First-principles data

orthorhombic Ag₃Sn was studied in DFT-PBE, where its electronic density of states near the Fermi level (within about 0.4 eV) equals 0.271 states/eV per atom.
Within DFT-PBE, Si5Ge3Sn2 (R3m) is found to have an electronic density of states near the Fermi level (within about 0.4 eV) of 0.077 states/eV per atom.
Ir on the Os site in ThOs₂B₂ (Fddd, no. 70) (25% Ir doping) was studied in DFT (LDA), where its electronic density of states near the Fermi level (within about 0.4 eV) equals 0.437 states/eV per atom.
Within DFT (LDA), N on the C site (site 1 of 4) in HfSi₅C₄Ge₂ (Pmm2, no. 25) (25% N doping) is found to have an electronic density of states near the Fermi level (within about 0.4 eV) of 0.266 states/eV per atom.
The neutral Pt self-interstitial in fluorite-type PtGa₂ (24-atom supercell) was studied in DFT-r2SCAN, where its electronic density of states near the Fermi level (within about 0.4 eV) equals 0.362 states/eV per atom.
Within DFT (LDA), Hf₂ZrTiWN₅ (Imm2, no. 44) is found to have an electronic density of states near the Fermi level (within about 0.4 eV) of 0.383 states/eV per atom.
The neutral C vacancy (next to 3 Hf and 3 Ta) in HfTaNbC₃ (P3m1, no. 156) (24-atom supercell) was studied in WC, where its electronic density of states near the Fermi level (within about 0.4 eV) equals 0.318 states/eV per atom.
Within DFT-PBE, lautite (CuAsS) (Pnma) is found to have an electronic density of states near the Fermi level (within about 0.4 eV) of 0.105 states/eV per atom.
Within rVV10, Ge2InSbTe5 (P3m1) is found to have an electronic density of states near the Fermi level (within about 0.4 eV) of 0.350 states/eV per atom.
Sn substituting for Zr (site 1 of 4) in Zr8N5 (P-4m2) (12.5% Sn) was studied in DFT-r2SCAN, where its electronic density of states near the Fermi level (within about 0.4 eV) equals 0.417 states/eV per atom.
Ti₂HfCN₂ (P-3m1, no. 164) was studied in LAK, where its electronic density of states near the Fermi level (within about 0.4 eV) equals 0.300 states/eV per atom.
F substituting for O (next to 1 Ir and 2 Pt) in IrPtO4 (Cmmm) (1 in 16) was studied in DFT-PBEsol, where its electronic density of states near the Fermi level (within about 0.4 eV) equals 0.547 states/eV per atom.
Within r²SCAN+rVV10, Fe₈CN (Fm-3m, no. 225) is found to have an electronic density of states near the Fermi level (within about 0.4 eV) of 0.723 states/eV per atom, a spin polarization P close to the Fermi level of -61.19 % and a largest single-site spin moment (m_max) of 3.098 Bohr magnetons.
Within PBE+D3(BJ), Cl substituting for S (next to 3 Mo) in MoVS4 (P-6m2) (1 in 16) is found to have an electronic density of states near the Fermi level (within about 0.4 eV) of 0.416 states/eV per atom, a spin polarization P close to the Fermi level of -8.30 %, a net spin magnetization integrated over the cell of 1.258 Bohr magnetons and a largest single-site spin moment (m_max) of 0.252 Bohr magnetons.
body-centered cubic Mo was studied in DFT (LDA), where its electronic density of states near the Fermi level (within about 0.4 eV) equals 0.634 states/eV per atom.
Within WC, HfZrTi2N4 (I-4m2) is found to have an electronic density of states near the Fermi level (within about 0.4 eV) of 0.410 states/eV per atom.
The neutral Si vacancy in orthorhombic PtSi (32-atom supercell) was studied in SCAN, where its electronic density of states near the Fermi level (within about 0.4 eV) equals 0.216 states/eV per atom.
La on the Th site in ThTiB₄ (Cmmm, no. 65) (on 1 of 4 sublattice sites) was studied in DFT-r2SCAN, where its electronic density of states near the Fermi level (within about 0.4 eV) equals 0.345 states/eV per atom.
The neutral C vacancy in Si₃CGe₂ (Cm, no. 8) (30-atom supercell) was studied in DFT (LDA), where its electronic density of states near the Fermi level (within about 0.4 eV) equals 0.166 states/eV per atom.
The neutral Si vacancy (site 3 of 3) in MoSi₃C₄ (P3m1, no. 156) (32-atom supercell) was studied in GFN1-xTB (tight binding), where its electronic density of states near the Fermi level (within about 0.4 eV) equals 0.487 states/eV per atom.
Within DFT-r2SCAN, LiSc₂Pt (Fm-3m, no. 225) is found to have an electronic density of states near the Fermi level (within about 0.4 eV) of 0.598 states/eV per atom.
Within DFT-r2SCAN, Ta on the W site (site 2 of 3) in TiW₃Al₂C₂ (P3m1, no. 156) (on 1 of 12 sublattice sites) is found to have an electronic density of states near the Fermi level (within about 0.4 eV) of 0.427 states/eV per atom.
Within WC, BaSrHgBi₂ (Ima2, no. 46) is found to have an electronic density of states near the Fermi level (within about 0.4 eV) of 0.252 states/eV per atom.
Within DFT-PBEsol, Zr2TaC3 (P-3m1) is found to have an electronic density of states near the Fermi level (within about 0.4 eV) of 0.250 states/eV per atom.